{"compound": "Al3B5N8", "space_group": "P3m1", "system": "at 2 GPa", "method": "r2SCAN+D3(BJ)", "volume change [%]": -4.276}